DFT results

According to r²SCAN+rVV10, the etch step Cl2(g) → Cl (held as an anion, near the surface but with no covalent bond to it) + Cl (on the site's own Ge and its neighbour Si), with the surface's Ge-Si (the named bond) parted (the first reaction of Cl2 near the Ge-Si dimer bond of (*Si)2(*SiCl)GeCl) on Si0.5Ge0.5(100)-(2×1), with one Cl on each dimer atom (1.22 nm² cell, Si site starting with one 2.04 Å bond to Cl and 2.38, 2.39 and 2.46 Å bonds to Ge) (remark: one random arrangement of the alloy) has a Cl···Cl separation in the transition state, a bond that is broken of 2.11 angstrom and a lower bound on the imaginary frequency of the transition state of 78 cm-1.
According to r²SCAN+rVV10, the etch step Cl2(g) → Cl (on its neighbour Ge) + Cl (on the site's own Ge), with the surface's Ge-Ge (the named bond) parted (the first reaction of Cl2 near the Ge-Ge back bond of (*Ge)2GeCl2; once the site has reacted with 1 Cl2) on Ge(100)-(2×1) slab fully Cl-capped at the dimers, one Cl per dimer atom (periodic surface cell, 1.28 nm² in area) (remark: includes the strain of a crowded layer) has a Cl···Cl separation in the transition state, a bond that is broken of 2.10 angstrom and a lower bound on the imaginary frequency of the transition state of 37 cm-1.